1. Al$_{6}$Mn (Cmcm), -1.6% strain applied along the [010] axis: r2SCAN density of states within about 0.4 eV of the Fermi level 0.298 states/eV per atom, energy relative to the unstrained cell 2.300 meV/atom, uniaxial stress, positive in tension -3.092 GPa
2. CdNi$_{2}$AgSc$_{4}$ (R$\bar{3}$m): PET-OMat-S (machine-learned potential) shear modulus (Hill average) 21.80 GPa, Young's modulus (Hill average) 60.26 GPa, elastic constant C11 118.1 GPa, elastic constant C12 71.32 GPa, elastic constant C13 65.24 GPa, elastic constant C33 124.5 GPa
3. Sc$_{2}$BeSiN$_{4}$ (I$\bar{4}$2m): PBEsol elastic Debye temperature 550.3 K
4. FeY$_{6}$O$_{12}$ (R$\bar{3}$): MACE-MPA-0 (machine-learned potential) volume 13.7 Å³/atom